Simulation summary

tetragonal ZrO2 (001)/fcc Ni (100); r2SCAN+rVV10 (remark: this method missed its lab check); film electronic permittivity (out-of-plane) 4.69
P4mm BaTiO3(110), distorted by relaxation, on P42/mnm IrO2(100); r2SCAN+rVV10 (remark: this method missed its lab check); film electronic permittivity (out-of-plane) 5.63
rhombohedral AlF3 (10-14)/cubic Ir (110); r2SCAN+rVV10 (remark: this method missed its lab check); film electronic permittivity (out-of-plane) 1.99
TiO2 (101) [P42/mnm]/fcc Pt (111), which rearranged; r2SCAN+rVV10 (remark: this method missed its lab check); film electronic permittivity (out-of-plane) 7.45